hexagonal Tm (0001) on top of cubic Ta (111) | r²SCAN+rVV10 | work of separation 3.50 J/m² | shortest interatomic distance across the interface 2.84 Å | contact potential V_c -0.482 eV
Pm-3n Mo3Si(110) on Fm-3m Cu(110), fit 3 | r²SCAN+rVV10 | work of separation 4.13 J/m² | shortest interatomic distance across the interface 2.55 Å | contact potential V_c -0.583 eV
cubic TbMg (110) on top of W (100) (Im3̄m), fit 4 | r²SCAN+rVV10 | work of separation 4.11 J/m² | shortest interatomic distance across the interface 2.85 Å | contact potential V_c -0.669 eV
F-43m YPtSb(100) on Fm-3m KCl(100), fit 2 | r²SCAN+rVV10 | work of separation 0.594 J/m² | shortest interatomic distance across the interface 2.99 Å | interfacial dipole shift 2.17 eV
Fm-3m TiC(100) on C2/m Nb6C5(021), fit 2 | r²SCAN+rVV10 | work of separation 2.61 J/m² | shortest interatomic distance across the interface 1.41 Å | contact potential V_c 0.700 eV
hexagonal Zr (101̄0) on top of tetragonal CuAlSe₂ (110), fit 4 | r²SCAN+rVV10 (remark: this method failed a lab check: work of separation) | work of separation 2.36 J/m²
orthorhombic Bi₂GeO₅ (100) on top of cubic TlCl (110), fit 3 | r²SCAN+rVV10 | work of separation 0.478 J/m² | shortest interatomic distance across the interface 2.56 Å | interfacial dipole shift 0.897 eV
rhombohedral ZnSnF₆ (112̄0) on top of TiO₂ (100) (P4₂/mnm) | r²SCAN+rVV10 | work of separation 1.64 J/m² | shortest interatomic distance across the interface 1.92 Å | interfacial dipole shift 0.913 eV
cubic LaAlO₃ (110) on top of rhombohedral TiNb₃O₆ (101̄1) | r²SCAN+rVV10 | work of separation 1.83 J/m² | shortest interatomic distance across the interface 1.88 Å | interfacial dipole shift -0.727 eV
Pm-3m TmTl(110) on Fm-3m Cu(110), fit 4 | r²SCAN+rVV10 | work of separation 3.02 J/m² | shortest interatomic distance across the interface 2.72 Å | contact potential V_c -0.546 eV
Pna21 ZnGeN2(010) on I-4 Cu2ZnSnS4(100), fit 2 | r²SCAN+rVV10 | work of separation 1.03 J/m² | shortest interatomic distance across the interface 1.77 Å | interfacial dipole shift -0.425 eV
Zr (0001)/β-YF3-type YF₃ (001) | r²SCAN+rVV10 (remark: this method failed a lab check: a work of adhesion's change between two substrates) | work of separation 1.26 J/m² | work of adhesion (limited to the metal's work of cohesion) 1.26 J/m² | contact angle θ 111 deg